{"compound": "Rb₃Pu(PO₄)₂", "space_group": "C2/m", "method": "DFT-r2SCAN", "magnetization M [μB/atom]": 0.36}
{"compound": "huntite-type CeFe₃(BO₃)₄", "method": "r²SCAN+U", "magnetization M [μB/atom]": 0.00}
{"compound": "YV₂Ga₄", "space_group": "I4/mmm", "method": "DFT-r2SCAN", "magnetization M [μB/atom]": 0.00}
{"compound": "C26H20CoN10S2", "space_group": "C2/m", "method": "r²SCAN+rVV10", "magnetization M [μB/atom]": 0.00}
{"compound": "Na₂TlTiBr₆", "space_group": "P1", "method": "r²SCAN+U+rVV10", "magnetization M [μB/atom]": 0.10}
{"compound": "Cs₃CaCu₂F₉", "space_group": "P-3m1", "method": "DFT-r2SCAN", "magnetization M [μB/atom]": 0.13}
{"compound": "Rh₃Pt₂B₂", "space_group": "C2/m", "method": "DFT-r2SCAN", "magnetization M [μB/atom]": 0.07}
{"compound": "Li₄Ni₃Co₃Sn₂O₁₆", "space_group": "Cm", "method": "r²SCAN+U", "magnetization M [μB/atom]": 0.11}
{"compound": "TiNb₂V", "space_group": "P4/mmm", "method": "DFT-r2SCAN", "magnetization M [μB/atom]": 0.00}
{"compound": "CoMnCr4S8", "space_group": "F-43m", "method": "DFT-r2SCAN", "magnetization M [μB/atom]": 1.00}
{"compound": "NiBrCl", "space_group": "Pmn2₁", "method": "r²SCAN+U+rVV10", "magnetization M [μB/atom]": 0.00}
{"compound": "Cr₃As", "space_group": "Pm-3n", "method": "DFT-r2SCAN", "magnetization M [μB/atom]": 0.00}